DFT results

| Crystal | Symmetry | Case | Method | Result |
|---|---|---|---|---|
| IrO3 | Cmcm | - | r2SCAN, for the best-conducting or the mean polarisation | lowest plasmon energy ħω_p (highest-conductivity or averaged polarization) 3.47 eV |
| KBiO₂ | C2/c | temperature: 300 | Boltzmann equation in PET-MAD, on a structure that the potential relaxed and DFT didn't | κC/(κP + κC) at 300 K (phonon BTE, ML potential) 10 %; relative weight of the four-phonon channel in the scattering of phonons that carry heat, from MLIP-based Boltzmann transport at 300 K 10 %; phonon mean free path at 50% cumulative lattice thermal conductivity at 300 K (BTE, machine-learning potential) 21.9 nm |
| ThCBr | C2/m | - | r2SCAN+rVV10 | photon-energy span of the optically clear window above the lowest-lying plasmon mode 0.00 eV; spectral bandwidth of optical hyperbolicity 1.15 eV; CIELAB chroma 13; CIE L* 60; redness (a*) 1; CIE b* 13 |
| LaPd₂P₂ | I4/mmm | - | optB86b-vdW | formation energy -1.03 eV atom⁻¹ |
| Ca₂LuAgSe₄ | Cmmm | - | HSE06 | calculated band gap 2.73 eV |
| CaGaSiN₃ | Cc | - | PBE | total magnetic moment per atom 0.00 Bohr magnetons per atom |
| SbBO3 | Pc | - | r2SCAN+rVV10 | static relative permittivity 6.1 |
| Y6Cu5Si7 | P-62m | - | PBEsol | formation energy -0.76 eV atom⁻¹ |
| Ca₄BiSbO | I4mm | - | HSE06 | calculated band gap 1.54 eV |
| CsW4S8 | P-1 | - | r2SCAN | total magnetic moment per atom 0.00 Bohr magnetons per atom |
| CH₂N₂ | P2₁ | - | r2SCAN | average volume per atom 8.9 Å3/atom |
| LaGe | Pnma | - | r2SCAN+rVV10, from the Fermi surface | mean intraband plasma frequency 3.00 eV |